Calculated properties

When a H<sub>i</sub> center in trigonal lithium niobate is calculated with DD-RSH-CAM (remark: a lower state may be missing; not checked against measurements), the emission FWHM at 300 K for hole capture in charge state 0 is 0.76 eV.
When a C<sub>i</sub> center in cubic calcium fluoride is calculated with DD-RSH-CAM (remark: a lower state may be missing; this method missed its lab check on levels), the emission FWHM at 300 K for hole capture in charge state +1 is 1.13 eV.
We ran DD-RSH-CAM on a F<sub>O</sub> center in polar orthorhombic zirconia (4a site, nearest neighbours 3 Zr + 1 O, d<sub>avg</sub> = 2.23 Å) (remark: this method missed its lab check on levels) and found that its emission FWHM at 300 K for hole capture in charge state 0 is 0.68 eV.
We ran HSE06 on Si on O's site in alpha-Al2O3 in R-3c and found that its emission FWHM at 300 K for hole capture in charge state +3 is 0.85 eV.
When K on Mg's site in MgO in Fm-3m is calculated with DD-RSH-CAM (remark: this method missed its lab check on levels), the free-to-bound emission linewidth at 300 K (electron capture in charge state 0) is 0.80 eV.
We ran HSE06 on a Sn<sub>Hf</sub> center in CdI2-type hafnium disulfide and found that its emission FWHM at 300 K for hole capture in charge state -1 is 0.33 eV.
When a Si<sub>Al</sub> center in zinc-blende aluminum antimonide is calculated with DD-RSH-CAM (remark: a charge may not be stable; this method missed its lab check on levels), the emission FWHM at 300 K for hole capture in charge state 0 is 0.22 eV.
When F on Se's site in cristobalite-like GeSe2 in I-42d is calculated with HSE06 (remark: a charge may not be stable; this method missed its lab check on levels), the free-to-bound emission linewidth at 300 K (electron capture in charge state 0) is 0.44 eV.
We ran DD-RSH-CAM on a Ti<sub>i</sub> center in B-tantalum pentoxide (remark: a lower state may be missing; this method missed its lab check on levels) and found that its emission FWHM at 300 K for hole capture in charge state +3 is 0.77 eV.
When Ir on Ge's site in GeSi3 in P-4m2 (an ordered alloy) is calculated with HSE06 (remark: this method missed its lab check on levels), the free-to-bound emission linewidth at 300 K (electron capture in charge state +1) is 0.21 eV.
When a Cr<sub>B</sub> center in hexagonal boron nitride is calculated with HSE06 (remark: this method missed its lab check on levels), the free-to-bound emission linewidth at 300 K (electron capture in charge state +1) is 0.66 eV.
We ran DD-RSH-CAM on Zr on Sc's site in cubic Sc2O3 in Ia-3 (on the 8a site with 6 O neighbours at a mean 2.12 Å) (remark: this method missed its lab check on levels) and found that its emission FWHM at 300 K for hole capture in charge state 0 is 0.71 eV.
We ran HSE06 on a Sc<sub>Si</sub> center in beta-silicon nitride (remark: not checked against measurements) and found that its free-to-bound emission linewidth at 300 K (electron capture in charge state 0) is 0.66 eV.
We ran DD-RSH-CAM on Cr on Al's site in wurtzite AlN in P63mc (remark: this method missed its lab check on levels) and found that its free-to-bound emission linewidth at 300 K (electron capture in charge state +1) is 0.78 eV.
When Cl on O's site in tetragonal PbTiO3 in P4mm (on the 1b site with 1 Ti neighbours at a mean 1.76 Å) is calculated with HSE06 (remark: this method missed its lab check on levels), the emission FWHM at 300 K for hole capture in charge state 0 is 0.67 eV.
We ran DD-RSH-CAM on an Ag<sub>In</sub> center in cubic indium oxide (at the 24d position, 6 × O at ⟨d⟩ = 2.19 Å) and found that its free-to-bound emission linewidth at 300 K (electron capture in charge state +1) is 0.59 eV.